Compound; Symmetry; System; Theory; Result
Cr3Si-type triniobium aluminide; -; at 4.5 GPa; PET-OMAD-S (machine-learned potential); volume 17 A^3/atom
Mg2CdZn2O5; I-4m2; -; LMBJ; effective mass of electrons 0.45 m_e
AuCl3 (gold trichloride); P2_1/c, no. 14; at 8 GPa; PBEsol+D3(BJ); calculated band-gap energy 0.9 eV
VCo4Ga3; Cmcm, no. 63; at 2.5 GPa; DFT-PBEsol; "maximum distance from V to its first-shell neighbors 2.469 Å; change in cell volume -1.149 %"